Calculations on Ba9Bi2AsO3 (P-3m1, trigonal) with DFT-r2SCAN yield a formation energy of -1.71 eV/atom.